Simulation summary

- glassy Al2SiO5, one Ar atom, site of lowest insertion energy in one supercell, nearest atom of the unperturbed glass 2.46 Å from its center, tightest contact Ar–O 2.73 Å, thermal motion neglected: r²SCAN+rVV10 (remark: a learned potential made the glass) harmonic wavenumber of the guest with the glass held still (highest mode) 160 cm-1, harmonic wavenumber of the guest with the glass held still (2nd highest mode) 140 cm-1, harmonic wavenumber of the guest with the glass held still (3rd highest mode) 110 cm-1
- gaseous W(iPr)Cl5, name: pentachloro(isopropyl)tungsten: ωB97M-V//ωB97X-D3(BJ) (remark: not checked against measurements) vertical ionization energy 9.72 eV, adiabatic ionization energy (the cation is rearranged) 6.95 eV, vertical electron affinity 3.57 eV
- La4Al5Br2 [Cmmm, orthorhombic], r²SCAN geometry, c < a < b setting: r²SCAN + spin-orbit coupling mean Fermi velocity 3.29 ×10⁵ m/s
- monoclinic zirconia, substitutional Ti on the Zr site, charge +1, spin 1/2, about C1 symmetry, nucleus: Zr with 7 O at 2.04 to 2.26 Å, 2.26 Å from the atom with the most spin: HSE06 (remark: hardly checked against measurements for such a metal; a lower, rearranged state exists; the isotropic part is numerically unsure by about 3 MHz; the isotropic part lacks core polarization) principal ⁹¹Zr hyperfine value (smallest in size) 7.57 MHz, principal ⁹¹Zr hyperfine value (middle in size) 8.05 MHz, principal ⁹¹Zr hyperfine value (largest in size) 9.28 MHz
- amorphous In-Zn oxide (In:Zn = 1:1), In atom (with a share of the trapped electrons; neighbours O at 2.16, 2.17 and 2.17 Å; nearest metal In at 2.93 Å; 3.91 Å from the defect) at interstitial H (charge -1; as a hydroxyl; nearest metals Zn at 2.5 Å, Zn at 2.5 Å, Zn at 2.6 Å, In at 2.6 Å and In at 2.6 Å): HSE06 on r²SCAN geometries (remark: such values missed their lab check, which had only other elements; a learned potential made the glass; metals trap two of the electrons, and in HSE06 such forms are almost never as stable as charge +1) quadrupole coupling C_Q of ¹¹⁵In -361 MHz, field-gradient asymmetry η 0.21
- gaseous ZrH3Cl⁺, doublet, rearranged, cation of: chlorotrihydridozirconium: ωB97X-D3(BJ) zero-point energy 0.587 eV, lowest harmonic wavenumber 200 cm-1, highest harmonic wavenumber 3825 cm-1
- bcc Nb(110) / bcc W(110) junction, listed bottom to top, strain ≤ 2.1%, close-packed rows parallel: PBEsol (remark: the same calculation in r2SCAN missed its lab check; an idealized interface) work of adhesion (between the lower Nb and the upper W) 6.23 J/m²
- low-k organosilicate glass (SiCOH) with a 1:3 CH3:Si ratio (Si30C10O55H30 supercell), one CO2 molecule, site of lowest insertion energy in one supercell, nearest atom of the unperturbed glass 2.47 Å from its center, tightest contact C–H 2.62 Å, thermal motion neglected: r²SCAN+rVV10 (remark: the glass is a bond-switching model) harmonic wavenumber of the guest with the glass held still (highest mode) 2410 cm-1, harmonic wavenumber of the guest with the glass held still (2nd highest mode) 1350 cm-1, harmonic wavenumber of the guest with the glass held still (3rd highest mode) 640 cm-1, harmonic wavenumber of the guest with the glass held still (4th highest mode) 630 cm-1, harmonic wavenumber of the guest with the glass held still (5th highest mode) 120 cm-1, harmonic wavenumber of the guest with the glass held still (6th highest mode) 100 cm-1
- Al(N(CH3)2)2* + RhCl3* → Al(N(CH3)2)2Cl* + RhCl2* on the Al/Rh-terminated RhAl(110) surface: RPBE//rev-vdW-DF2 (remark: the path may rise further; only an estimate, as no saddle converged) activation barrier from the separately adsorbed reactants 0.17 eV
- tantalum [Im-3m, cubic], stretched along [111] with all other stress components relaxed to a constant 8 GPa hydrostatic pressure, stress and strain in excess of their hydrostatic values: r²SCAN true tensile stress (at 12.5% tensile strain) 16.1 GPa, true tensile stress (at 15% tensile strain) 19.3 GPa, true tensile stress (at 17.5% tensile strain) 22.2 GPa, true tensile stress (at 20% tensile strain) 25.1 GPa
- the aqueous equilibrium [NbO(OH)4(H2O)]⁻ + C3H4O4 ⇌ [NbO(C3H2O4)(OH)2(H2O)]⁻ + 2 H2O, ligand, in any protonation state: malonate: PBE0-D3(BJ)/SMD//B3LYP-D4 with no outer waters (remark: not checked against measurements, and ωB97M-V/SMD's mean absolute error on binding constants is 8.1 log units) log10 of the equilibrium constant at 25 °C 13.7
- amorphous oxide of In and Ga in the atomic ratio 3:1, O atom (bonded to 3 In and 1 Ga; 2.82 Å from the defect) at an O vacancy (charge 0; the missing O was bonded to 3 In and 1 Ga; nearest metals In at 1.9 Å, In at 2.2 Å, In at 2.5 Å, Ga at 3.1 Å and Ga at 3.5 Å): r²SCAN (remark: not checked against measurements; a learned potential made the glass; it may ionize in a larger cell; includes a lasting rearrangement of the glass; with the core hole its sign may differ) initial-state O 1s binding-energy shift (relative to its element's mean in the defect-free film) 0.10 eV, initial-state O 1s binding-energy shift (relative to the same atom without the defect) -0.19 eV